Calculated properties

* MgAgZn₂(100) surface (#119), 8.2 Å slab: DFT (PBEsol) E_surf 1.03 J/m^2
* B1 zirconium mononitride, Zr-site Sb (Sb_{Zr}), 1/16 substitution: MS1 (remark: doubtful: it includes the strain energy of another functional's geometry) substitution energy E_sub 6.84 eV